trigonal TaWSSe<sub>3</sub> (P3m1) was studied in vdW-DF-cx, where its density of states N(E) averaged over approximately E<sub>F</sub> ± 0.2 eV equals 0.437 states/eV per atom.
hcp tantalum metal (P6<sub>3</sub>/mmc) was studied in DFT-PBE, where its density of states N(E) averaged over approximately E<sub>F</sub> ± 0.2 eV equals 1.275 states/eV per atom.
tetragonal Sn<sub>2</sub>GeC (P-4m2) was studied in DFT-PBE, where its density of states N(E) averaged over approximately E<sub>F</sub> ± 0.2 eV equals 0.189 states/eV per atom and its ⟨v<sub>F</sub>⟩ equals 3.726 10⁵ m/s.
Within DFT-PBEsol, tetragonal PtZnAl<sub>4</sub> (I422) (uniaxial [001] strain of +1.6%, laterally clamped) is found to have a density of states N(E) averaged over approximately E<sub>F</sub> ± 0.2 eV of 0.353 states/eV per atom.